Computed values

According to transition-state theory on rev-vdW-DF2//r2SCAN+rVV10 (no better than guessing on published processes), the initial uptake of tetrakis(tert-butoxo)hafnium with no inhibitor on bare Cu(111) vs. bare amorphous Al₂O₃ (under 10 Pa of precursor) (remark: this method missed its lab check on sticking probabilities; first steps on ideal surfaces, not a film's selectivity; one patch of a glass that a learned potential made; this approach missed its lab check on selectivity; uptake on bare Al2O3 may be too high) has a log10 of the uptake rate on Cu(111) over that on bare Al₂O₃ at 150 °C of -5.1.